Calculated properties

Task: estimate the scalar-relativistic CCSD(T) result for a single gas-phase pair of neutral Kr and Pb atoms (lowest-energy state found, with respect to the isolated atoms) (remark: not checked against measurements; lacks spin-orbit coupling, which matters here).
Answer: pair interaction energy at an interatomic distance of 1.8 Å 13.78 eV, pair interaction energy at an interatomic distance of 2 Å 6.823 eV, pair interaction energy at an interatomic distance of 2.2 Å 3.321 eV, pair interaction energy at an interatomic distance of 2.4 Å 1.553 eV, pair interaction energy at an interatomic distance of 2.6 Å 0.673 eV and pair interaction energy at an interatomic distance of 2.8 Å 0.247 eV